Computed values

When LaAlO3(01-12) (R-3c) covered by BaTe(100) (Fm-3m) is calculated with r2SCAN+rVV10, the minimum atom–atom distance between film and substrate is 2.62 angstrom.